- alpha-Mg, at 1.5 GPa: LDA (VWN) Fermi velocity averaged over the Fermi surface 10.03 10⁵ m/s